rev-vdW-DF2 predicts that an ordered monolayer of the thiol C12H26S (R-SH → RS* + ½ H2, R = dodecyl) on bare WC(0001), ending in W (remark: not checked against measurements; a small difference, which magnifies errors) has a reaction energy per added molecule (on going from 3.90 to 4.55 per nm², negative if favourable) of -3.0 eV and a reaction energy per added molecule (on going from 4.55 to 5.47 per nm², negative if favourable) of -1.5 eV.

BEEF-vdW on rev-vdW-DF2 geometries gives an ordered monolayer of the sulfonic acid C10H5F17O3S (R-SO3H → RSO3* + ½ H2, R = 1H,1H,2H,2H-perfluorodecyl) on unmodified tantalum (110) (remark: not checked against measurements; a small difference, which magnifies errors) a reaction energy per added molecule (on going from 2.61 to 3.26 per nm², negative if favourable) of -3.8 eV and a reaction energy per added molecule (on going from 3.26 to 3.72 per nm², negative if favourable) of -2.1 eV.

r2SCAN+rVV10 on rev-vdW-DF2 geometries gives an ordered monolayer of the phosphonic acid C6H7O3P (R-PO(OH)2 → RPO3H* + H*, R = phenyl, H* on a surface anion) on bare tetragonal SrTiO3(001), SrO-ended (remark: not checked against measurements; a small difference, which magnifies errors; at one density or more, protons moved, so the layer isn't quite the equation's product) a reaction energy per added molecule (on going from 3.30 to 4.95 per nm², negative if favourable) of -2.8 eV.

BEEF-vdW on rev-vdW-DF2 geometries predicts that an ordered monolayer of C6H6O (R-OH → RO* + H*, R = phenyl, H* on a surface anion) on clean rutile TiO<sub>2</sub>(110) slab (remark: not checked against measurements; sensitive to the slab's thickness; a small difference, which magnifies errors) has a reaction energy per added molecule (on going from 2.61 to 3.49 per nm², negative if favourable) of -1.0 eV.